First-principles data

When Cu$_{4}$Zr$_{3}$Sc (I4/mmm, no. 139) (I4/mmm-type order, 42% pairs of dissimilar atoms) is calculated with DFT-r2SCAN, the atomic volume is 17.2 Å^3/atom.
We ran DFT-r2SCAN on Sn$_{13}$C (Imm2, no. 44) and found that its atomic volume is 32.0 Å^3/atom.
We ran PET-OMat-S (machine-learned potential) on Mn3Pb (Pm-3m) (remark: not the ground state) and found that its atomic volume is 16.7 Å^3/atom.
We ran HSE03 on Cu$_{4}$Lu (I4/m, no. 87) and found that its atomic volume is 14.9 Å^3/atom.